First-principles data

formula & space group & case & theory & result \\
\hline
Ta4N3 & Fmmm, no. 69 & - & TM & N(E) within ~0.4 eV of EF 0.332 states/eV per atom \\
SrZrN2 & Imma, no. 74 & - & HSE03+SOC & calculated Eg 0.0 eV \\
Sc2Pt4AlGe & Amm2, no. 38 & neutral Al-on-Pt antisite defect (next to 1 Al, 2 Ge, 4 Pt and 4 Sc), supercell of 24 atoms & DFT (LDA) & N(E) within ~0.4 eV of EF 0.365 states/eV per atom \\
ScHfZn2 & P4/mmm, no. 123 & (1 1 0) surface plane, 6.9 Å thick & optB88-vdW & workfunction 3.4 eV \\
SrMgHfPt2 & I-4m2, no. 119 & (1 0 0) surface plane, 4.3 Å thick & DFT-HSE06 & calculated Eg 0.0 eV \\
Ga2Ti2O7 & P2_1/c, no. 14 & - & DFT-HSE06 & unit-cell edge length a 5.208 angstrom; lattice constant b 9.877 angstrom; cell parameter along the c axis 5.512 angstrom \\
BaMg2TeS2 & Immm, no. 71 & - & PET-OMat-S (machine-learned potential) & average volume per atom 27 Å³ per atom \\
RbMgSbBr6 & P312, no. 149 & (11-20) surface plane, 14.1 Å thick & DFT-HSE06 & valence band maximum below the vacuum level 7.3 eV \\
MgAgBi & F-43m, no. 216 & (1 1 0) surface plane, 11.7 Å thick & PET-OMat-S (machine-learned potential) & E_surf 0.4 J/m2 \\
LaCuAuGe2 & I-4m2 & - & SevenNet-0 (machine-learned potential) & average volume per atom 20 Å³ per atom \\
Pt6Pd5Ga & Immm, no. 71 & (0 0 1) surface plane, 17.5 Å thick & DFT-PBEsol & N(E) within ~0.2 eV of EF 1.373 states/eV per atom \\
tetragonal Ba2CaReO6 & - & Ta substituting for Re, 1 in every 4 substituted & rev-vdW-DF2 & N(E) within ~0.4 eV of EF 0.341 states/eV per atom \\